First-principles data

At the r²SCAN level, Pd4CoNi3Ge4 (I-42m, #121) shows a formation energy of -0.41 eV per atom.
At the GGA-PBEsol level, Cu substituting for Zn (site 3 of 4) in Cd4Zn4S7Se (P3m1) (1 in 12) shows a calculated widest gap near the Fermi level of 0.957 eV and a calculated gap between filled and empty levels of 0.000 eV.
According to vdW-DF2, Zn replacing Cu in CuAu-ordered copper aluminum diselenide (1 in 8) (remark: doubtful: the moment doesn't fit the electron count, so bands are partly filled on this k-mesh) has a net spin moment of the cell of 0.628 μB and a largest spin moment on one atom of 0.055 μB.
According to r2SCAN+SOC, Zn substituting for Al in ZrRuAl (P31m) (1 in 9) (remark: doubtful: it includes the strain energy of another functional's geometry) has a substitution energy of 0.83 eV.
According to r²SCAN, Ba substituting for K in vacancy-ordered double perovskite K2TiCl6 (Fm-3m) (1 in 8) (remark: doubtful: the cells may be in different spin or electronic states, so their differences needn't come from the stated change) has a calculated widest gap near the Fermi level of 2.424 eV.
According to WC, Al replacing Ga in AgZnGa (P3m1, #156) (1 in 9) (remark: doubtful) has a density of states within about 0.4 eV of the Fermi level of 0.342 states/eV per atom.
According to vdW-DF-cx, GeSc2Te4 (I-4, #82) has a formation energy of -0.63 eV per atom.
According to WC, the (110) surface of Ti2Pd2InBi (I-42d) (4.4 Å film) has a work function of 3.91 eV.
At the PET-OMat-S (machine-learned potential) level, the neutral C self-interstitial in VTiCN (R3m, #160) (32-atom cell, from the pure elements) shows a formation energy of 3.72 eV.
According to LAK, the (100) surface of MgTl2SiSe4 (I-42m) (11.9 Å film) has an ionization potential of 6.03 eV.
According to r²SCAN, LaZrNi4Ga2 (P-6m2, #187) has a lattice constant a of 4.123 Å and a lattice constant c of 8.779 Å.
At the HSE level, a slab model of the (100) surface of Au3CuIn (about 8 Å thick (on the ordered crystal's own axes), with Sn for the outermost In) shows a calculated band gap of 0.00 eV.
At the HSE level, the (110) surface of Mn2Ag2AlS6 (C2/m) (9.7 Å film) (remark: doubtful) shows a calculated band gap of 0.57 eV.
According to r²SCAN, H replacing O (3-fold site) in InGaO3 II (1 in 18) has a lattice constant a of 3.351 Å, a lattice constant c of 12.04 Å, a mean distance from the doped site to its 3 nearest neighbours of 1.973 Å and a change in volume per atom of 1.092 %.
According to GW (G0W0 from r2SCAN), S replacing O (site 3 of 7) in SrHgAs2O7 (P-1, #2) (3.57% S) (remark: doubtful: differences from other cells or methods may come from unequal k-meshes, smearings or other settings) has a calculated widest gap near the Fermi level of 3.291 eV and a calculated gap between filled and empty levels of 3.291 eV.
According to r2SCAN+SOC, the (111) surface of Y3Al (Pm-3m) (10.9 Å film) has a density of states within about 0.2 eV of the Fermi level of 1.283 states/eV per atom.
According to SOGGA, NbTi2SiC4 (P3m1, #156) has a density of states within about 0.4 eV of the Fermi level of 0.333 states/eV per atom.
At the SG4 level, a neutral missing C atom (site 1 of 2) in Zr5C4N (C2/m, #12) (30-atom cell) shows a density of states within about 0.4 eV of the Fermi level of 0.236 states/eV per atom.
At the TASK level, BaPdZnAl (11-20) (R3m, #160) (10.9 Å film) shows a work function of 2.24 eV.
According to HSEsol, FeCo3Pd2 (11-20) (P3m1, #156) (6.5 Å film) has a work function of 4.31 eV.
According to HISS, a neutral missing Ti atom in TiVN (P3m1, #156) (27-atom cell) has a density of states within about 0.4 eV of the Fermi level of 0.220 states/eV per atom.
At the PET-OMat-S (machine-learned potential) level, Nb4CuNiAl6 (P2/m, #10) shows an energy of mixing from Nb2CuAl3 and Nb2NiAl3 in the R-3m structure of -2.511 meV/atom.
At the optB88-vdW level, Nb3WMo2 (0 1 0) (Cm, #8) (8.0 Å film) shows a density of states within about 0.2 eV of the Fermi level of 1.012 states/eV per atom.
According to PET-OMat-S (machine-learned potential), Sc3Cu2Al (P4/mmm, #123) has a bulk modulus of 83 GPa.
According to r²SCAN, Hg replacing In in La4RhIn (C2/c, #15) (1 in 4) has a substitution energy of 0.17 eV.
According to r²SCAN, Ag5Cu2 (1 1 0) (I4/mmm, #139) (10.0 Å film) has a mean distance to the nearest neighbour of 2.664 Å, a distance between the film's outermost nuclei of 8.285 Å and a shortest distance between two atoms of 2.390 Å.
At the r²SCAN level, Si replacing Zn (12-fold site) in Zr3Zn3N (Fd-3m, #227) (1 in 12) shows a substitution energy of -0.45 eV.
At the HSE level, Ti3C2Si (P6_3/mmc, #194) shows a density of states within about 0.4 eV of the Fermi level of 0.247 states/eV per atom.
According to GGA-PBEsol, Fe replacing Cr in Cr6AlP (Pm-3, #200) (1 in 24) has a density of states within about 0.4 eV of the Fermi level of 0.748 states/eV per atom.
According to optPBE-vdW, Zn3S2Te (P63mc) (remark: doubtful: the gap is so narrow that the bands may be inverted) has a hole mass (harmonic mean over directions) of 0.279 m_e.
At the vdW-DF-C09 level, an isolated sheet of MgMoF6 (C2/m, #12) (1 layer) shows a work function of 6.07 eV.
At the GGA-PBEsol level, a neutral missing Tl atom in YTlSeTe (R3m, #160) (28-atom cell) shows a calculated widest gap near the Fermi level of 0.804 eV and a calculated gap between filled and empty levels of 0.000 eV.